1. C15H12Cl2N2 in P-1: r2SCAN+rVV10 mean Bader charge (C) 0.13 e, mean Bader charge (H) 0.06 e, mean Bader charge (N) -1.12 e, mean Bader charge (Cl) -0.26 e
2. NbPS in Immm: r2SCAN meta-GGA mean Bader charge (Nb) 1.64 e, mean Bader charge (P) -0.70 e, mean Bader charge (S) -0.94 e